The 121Sb Mössbauer spectrum of tetragonal Sr2Ir4GeSb3 (#115) was studied in r2SCAN meta-GGA, where its ⟨δ⟩ relative to InSb equals 2.26 mm/s. Within r2SCAN meta-GGA, the 121Sb Mössbauer spectrum of tetragonal Ta2GaSb3 (#115) is found to have a ⟨δ⟩ relative to InSb of 1.25 mm/s. Within r2SCAN+rVV10, the 121Sb Mössbauer spectrum of monoclinic Sb3Br2F16 (#15) is found to have a ⟨δ⟩ relative to InSb of 9.45 mm/s. The 121Sb Mössbauer spectrum of orthorhombic Cu11Sb3 (#38) was studied in r2SCAN meta-GGA, where its ⟨δ⟩ relative to InSb equals 0.75 mm/s. The 121Sb Mössbauer spectrum of triclinic Au3SnSb3 (#2) was studied in r2SCAN+rVV10, where its ⟨δ⟩ relative to InSb equals -2.31 mm/s. Within r2SCAN+rVV10, the 121Sb Mössbauer spectrum of orthorhombic Ba2CuSb3 (#69) is found to have a ⟨δ⟩ relative to InSb of -0.35 mm/s. Within r2SCAN+rVV10, the 121Sb Mössbauer spectrum of monoclinic AlSb2S4Cl (#12) is found to have a ⟨δ⟩ relative to InSb of -6.20 mm/s. Within r2SCAN+rVV10, the 121Sb Mössbauer spectrum of tetragonal La4Pd3Sb8 (#115) is found to have a ⟨δ⟩ relative to InSb of -0.18 mm/s. The 121Sb Mössbauer spectrum of rhombohedral SbSe2 (#166) was studied in r2SCAN+rVV10, where its ⟨δ⟩ relative to InSb equals -3.86 mm/s. Within r2SCAN+rVV10, the 121Sb Mössbauer spectrum of monoclinic Ca3PdSb3 (#12) is found to have a ⟨δ⟩ relative to InSb of 0.65 mm/s. The 121Sb Mössbauer spectrum of tetragonal Sr2MnRh3Sb4 (#115) was studied in r2SCAN meta-GGA, where its ⟨δ⟩ relative to InSb equals 1.53 mm/s. Within r2SCAN+rVV10, the 121Sb Mössbauer spectrum of monoclinic Ca2AcPaSb4 (#10) is found to have a ⟨δ⟩ relative to InSb of 1.00 mm/s.